r2SCAN+rVV10//rev-vdW-DF2 gives AlCl overlayer on Rh(100) (1.16 nm² cell) (remark: not checked against measurements; lies above a mixture of thinner and denser layers in rev-vdW-DF2) an average adsorption energy per adsorbate at a coverage of 3.4 nm⁻² (negative if bound) of -4.46 eV, an average adsorption energy per adsorbate at a coverage of 5.2 nm⁻² (negative if bound) of -4.49 eV and an average adsorption energy per adsorbate at a coverage of 12.0 nm⁻² (negative if bound) of -3.82 eV.

RPBE//rev-vdW-DF2 gives a P(CH3)3 adlayer on the Al/Cu-terminated (101) surface of θ-CuAl2 (1.41 nm² cell) (remark: not checked against measurements; the surface itself rearranges; at best metastable in rev-vdW-DF2; a forced packing, past saturation) an average adsorption energy per adsorbate at a coverage of 4.3 nm⁻² (negative if bound) of 0.83 eV.

RPBE//rev-vdW-DF2 predicts that a 1,5-cyclooctadiene (cod) adlayer on Ir(100) (1.86 nm² cell, cod: 1,5-cyclooctadiene) (remark: not checked against measurements) has an average adsorption energy per adsorbate at a coverage of 0.5 nm⁻² (negative if bound) of -0.87 eV, an average adsorption energy per adsorbate at a coverage of 1.1 nm⁻² (negative if bound) of -0.80 eV, an average adsorption energy per adsorbate at a coverage of 1.6 nm⁻² (negative if bound) of -0.48 eV, an average adsorption energy per adsorbate at a coverage of 2.7 nm⁻² (negative if bound) of -0.31 eV and an average adsorption energy per adsorbate at a coverage of 3.2 nm⁻² (negative if bound) of -0.02 eV.

optB88-vdW//rev-vdW-DF2 predicts that an adlayer of vtms on Al/Cu-terminated η2-CuAl(001) (axes b < c < a) (1.48 nm² cell, vtms: vinyltrimethylsilane, SiC5H12) (remark: not checked against measurements) has an average adsorption energy per adsorbate at a coverage of 0.7 nm⁻² (negative if bound) of -1.78 eV, an average adsorption energy per adsorbate at a coverage of 1.4 nm⁻² (negative if bound) of -1.81 eV, an average adsorption energy per adsorbate at a coverage of 2.0 nm⁻² (negative if bound) of -1.76 eV and an average adsorption energy per adsorbate at a coverage of 2.7 nm⁻² (negative if bound) of -1.63 eV.